DFT results

aqueous cleavage of the Si-Si bond of Si(NH2)3-SiH3 (a cluster model of silicon-rich nitride) by OH⁻, 3 further explicit waters, etchant at 1 mol/L, associative path by LC-ωPBE-D3(BJ)/SMD//B3LYP-D4 (remark: this method missed its lab check; the change with temperature is unreliable) => log₁₀(k_TST/s⁻¹) per bond (80 °C, [etchant] = 1 M) 1.4
sapphire (alumina), Cr dopant on an Al site, charge -1, spin 2, about C1 symmetry, nucleus: Al with 6 O at 1.81 to 1.99 Å, 3.2 Å from the atom with the most spin by DFT-HSE06 (remark: the isotropic part lacks core polarization) => isotropic ²⁷Al HFCC 2.87 MHz, ²⁷Al anisotropic hyperfine constant b (A∥ = a + 2b) 0.64 MHz
amorphous In-Ga-Zn oxide (In:Ga:Zn = 10:1:1), O atom (bonded to 3 In and 1 Zn; 3.13 Å from the defect) at interstitial H (charge -1; as H on metal; nearest metals In at 1.8 Å, Zn at 2.2 Å, In at 2.8 Å, In at 3.2 Å and In at 3.2 Å) by DFT-r2SCAN (remark: such values missed their lab check; a learned potential made the glass; usually not the lowest form at this charge; includes a lasting rearrangement of the glass) => ¹⁷O quadrupolar coupling constant C_Q 2.77 MHz, quadrupole asymmetry parameter η 0.34
adsorbate-free InAs(001)-β2(2×4), reaction Sb(CH3)3(g) → Sb(CH3)2* + CH3* (dissociative adsorption) at the two atoms of one dimer (bare As and bare As), the dimer is a top one, 2.96 nm² cell by RPBE//r2SCAN+rVV10 (remark: r2SCAN+rVV10 missed its lab check on barriers; a higher saddle may lie on the way; the adsorbed state is at another site; the saddle covers only part of the step) => barrier height referenced to the adsorbed state 2.18 eV
amorphous GaZnO_x (Ga/Zn = 1/5), O atom (neighbours Ga at 1.83 Å (which has 4 O), Zn at 2.04 Å (4 O), Zn at 2.08 Å (4 O), Zn at 2.23 Å (5 O); 3.88 Å from the defect) at an O vacancy (charge +2; the missing O was bonded to 4 Zn; nearest metals Zn at 1.6 Å, Zn at 1.9 Å, Zn at 2.2 Å, Zn at 2.5 Å and Zn at 3.1 Å) by LAK with a full core hole on r2SCAN geometries (remark: such values missed their lab check; a learned potential made the glass; includes a lasting rearrangement of the glass) => O K-edge XAS onset shift vs. the same atom in the defect-free structure -0.59 eV, O K-edge XAS spectral centroid relative to that of the same atom in the absence of the defect -0.12 eV
SiO2/Al0.25Ga0.75N system (polar Al0.25Ga0.75N orientations), Ga atom (bonded to 3 N at 1.93 to 2.00 Å and 1 O at 2.10 Å; 0.0 Å from the defect's centre; 0.7 Å into the Al0.25Ga0.75N from the interface at the metal face (0001) of Al0.25Ga0.75N) at a Ga dangling bond (backed by three N) (charge +1; 0.7 Å into the Al0.25Ga0.75N from the interface at the metal face (0001) of Al0.25Ga0.75N) in a stack by HSE06 ΔSCF (remark: atoms' shifts narrowly missed their lab check; one small model of the interface) => Ga 2p BE shift (reference: mean line position inside defect-free Al0.25Ga0.75N) 1.31 eV
Ni48Al12O40 in the amorphous state, melt-quenched, begun with parallel moments, atoms at rest, two spin channels in parallel by r2SCAN + Kubo-Greenwood on PBEsol geometries (remark: the same calculation in PBEsol missed its lab check on glasses; the cells have too few levels near the Fermi level for a sure extrapolation; spin mixing could raise it; the true value may be far higher, owing to localization; functionals differ widely on it; its elements have begun to separate, so it may depend on the cell's size; this functional tends to overestimate metals' moments; a learned potential made the glass) => residual dc resistivity 846 μΩ-cm
gas-phase protolysis Rh(CH2CHCHCH2)Cp + CH3C(O)OH → Rh(CH2CHCHCH2)(CH3C(O)O) + CpH by ωB97M-V//ωB97X-D3(BJ) (remark: this method missed its lab check on transition metals' reaction enthalpies) => enthalpy change from reactants to products at 298 K 93.7 kJ mol⁻¹, reaction Gibbs free energy (T = 100 °C, p = 1 bar) 91.2 kJ mol⁻¹, reaction Gibbs free energy (T = 200 °C, p = 1 bar) 91.0 kJ mol⁻¹, reaction Gibbs free energy (T = 300 °C, p = 1 bar) 90.8 kJ mol⁻¹, reaction Gibbs free energy (T = 400 °C, p = 1 bar) 90.8 kJ mol⁻¹
first transition state in the aqueous cleavage of the Si-O bond of Si(NH2)2(OH)-OSiH3 (a cluster model of silicon oxynitride) by water (helped by NH3), 3 further explicit waters, etchant at 1 mol/L, associative path; at this point: Si-O forms and H transfer by ωB97M-V/SMD//B3LYP-D4 => Si-O Wiberg bond order (bond to the leaving group) 0.68, partial charge on the central Si from IAO population analysis 1.79 e, intrinsic atomic orbital (IAO) charge of the departing oxygen -1.02 e, Wiberg bond index of the forming Si–O bond 0.19
twin boundary on (40-41) in WC-type WC by LAK + Landauer transport (remark: the same calculation in r2SCAN missed its lab check on pure metals' clean boundaries; a lower structure may exist) => area-normalized resistance 15.3 fΩ m², average electron reflection coefficient 75.7 %, area-normalised Landauer conductance, G/A 0.04952 ×10¹⁵ S/m²
monoclinic P21/c ZrO2 co-doped with La (9.38%) and V (9.38%) on the cation sublattice, stress-free, one quasi-random Zr26La3V3O64 cell by r2SCAN+rVV10 => monoclinic angle β 97.3 °, cell volume normalized per cation site 35.92 Å³
a-Si3N4 with coverages of 4.3 nm⁻² for F and 4.3 nm⁻² for NH, etch step (*N)3SiF + H(g) → (*N)2SiHF + *N• (H• breaking the Si-N back bond, from the Si side), at a site with one Si that starts bonded to F at 1.58, N at 1.73, N at 1.77 and N at 1.80 Å, whose 1.80 Å bond breaks, 1.16 nm² cell by HSE06-D3(BJ)//r2SCAN+rVV10 (remark: not checked against measurements; one patch of a glass that a learned potential made; one site of one small amorphous model; the surface is metastable, as it has a lower form) => binding energy of the reactant to the surface (negative if bound) 0.03 eV